| Formula | Space group | Case | Theory | Remark | Result |
|---|---|---|---|---|---|
| NiTiSi$_{2}$ (100) surface | #31 | 7.6 Å film | r2SCAN meta-GGA | - | electronic DOS in a window of about ±0.2 eV centered on the Fermi energy 0.414 states/eV per atom |
| Ga$_{2}$NbSc | - | (110) slab, about 8 Å thick, with Ta for the outermost Nb | r2SCAN meta-GGA | - | electronic DOS in a window of about ±0.2 eV centered on the Fermi energy 0.613 states/eV per atom |
| Pb2CGe | R3m | (11-20) surface, 9.9 Å film | r2SCAN+SOC | doubtful | electronic DOS in a window of about ±0.2 eV centered on the Fermi energy 0.401 states/eV per atom |
| VTiO$_{4}$ (100) surface | #119 | 5.7 Å film | GGA-PBE | - | electronic DOS in a window of about ±0.2 eV centered on the Fermi energy 0.231 states/eV per atom; spin polarization around the Fermi energy 67.68 %; largest on-site spin moment 0.668 μB |
| Al$_{4}$P$_{3}$Sb (11-20) surface | #160 | 6.0 Å film | GGA-PBEsol | doubtful | electronic DOS in a window of about ±0.2 eV centered on the Fermi energy 0.105 states/eV per atom |
| AgSc | - | (110) slab, about 10 Å thick, with Li for the outermost Sc | rev-vdW-DF2 | - | electronic DOS in a window of about ±0.2 eV centered on the Fermi energy 0.593 states/eV per atom |
| Zr2Zn | I4/mmm | (100) surface, 8.2 Å film | GGA-PBE | - | electronic DOS in a window of about ±0.2 eV centered on the Fermi energy 1.192 states/eV per atom |
| ReW$_{2}$ | #69 | - | GGA-PBEsol | - | electronic DOS in a window of about ±0.2 eV centered on the Fermi energy 0.758 states/eV per atom; mean Fermi velocity ⟨v$_{F}$⟩ 6.738 10⁵ m/s |
| Fe (110) surface | #225 | 3.6 Å film | PW91 | doubtful | electronic DOS in a window of about ±0.2 eV centered on the Fermi energy 2.414 states/eV per atom |
| AgCo (11-20) surface | #166 | 6.8 Å film | GGA-PBE | - | electronic DOS in a window of about ±0.2 eV centered on the Fermi energy 1.056 states/eV per atom; spin polarization around the Fermi energy -70.53 %; largest on-site spin moment 1.872 μB |
| SnNiSb$_{2}$ (11-20) surface | #160 | 8.4 Å film | GGA-PBE | - | electronic DOS in a window of about ±0.2 eV centered on the Fermi energy 0.565 states/eV per atom |
| RuNi (110) surface | #123 | 5.4 Å film | vdW-DF-cx | - | electronic DOS in a window of about ±0.2 eV centered on the Fermi energy 1.648 states/eV per atom |
| AuHf$_{2}$ | - | (001) slab, about 12 Å thick, with Zr for the outermost Hf | GGA-PBE | - | electronic DOS in a window of about ±0.2 eV centered on the Fermi energy 1.128 states/eV per atom |
| NiPdSi$_{4}$ (11-20) surface | #166 | 7.9 Å film | GGA-PBEsol | - | electronic DOS in a window of about ±0.2 eV centered on the Fermi energy 0.286 states/eV per atom |
| 2H-TaS$_{2}$ | - | 2D form, 5 layers | rSCAN | - | electronic DOS in a window of about ±0.2 eV centered on the Fermi energy 0.727 states/eV per atom |
| Bi$_{2}$Fe$_{2}$CuAu | - | (001) slab, about 8 Å thick, with Sb for the outermost Bi | GGA-PBEsol | - | electronic DOS in a window of about ±0.2 eV centered on the Fermi energy 1.169 states/eV per atom; spin polarization around the Fermi energy -74.36 %; largest on-site spin moment 2.779 μB |
| α-MoSi$_{2}$ (001) surface | - | 11.7 Å film | GGA-PBEsol | - | electronic DOS in a window of about ±0.2 eV centered on the Fermi energy 0.347 states/eV per atom |
| WMoSi4 | P4/mmm | (110) surface, 9.0 Å film | optB88-vdW | - | electronic DOS in a window of about ±0.2 eV centered on the Fermi energy 0.454 states/eV per atom |
| Mn2GaB | Pmn21 | (010) surface, 19.4 Å film | GGA-PBEsol | - | electronic DOS in a window of about ±0.2 eV centered on the Fermi energy 0.647 states/eV per atom; spin polarization around the Fermi energy 10.90 %; largest on-site spin moment 2.665 μB |
| Al$_{3}$Cu$_{2}$ | - | (010) slab, about 9 Å thick ({331} on the underlying cubic axes), with Mg for the outermost Al | GGA-PBEsol | - | electronic DOS in a window of about ±0.2 eV centered on the Fermi energy 0.415 states/eV per atom |
| alpha-PdBi$_{2}$ | #12 | - | GGA-PBEsol | doubtful | electronic DOS in a window of about ±0.2 eV centered on the Fermi energy 0.367 states/eV per atom |
| 1T-PdTe$_{2}$ (11-20) surface | - | 10.1 Å film | GGA-PBEsol | - | electronic DOS in a window of about ±0.2 eV centered on the Fermi energy 0.448 states/eV per atom |
| MoW$_{3}$ | #65 | - | DFT-LDA | - | electronic DOS in a window of about ±0.2 eV centered on the Fermi energy 0.512 states/eV per atom |
| NiIrSi$_{2}$ (010) surface | #26 | 12.0 Å film | GGA-PBE | - | electronic DOS in a window of about ±0.2 eV centered on the Fermi energy 0.363 states/eV per atom |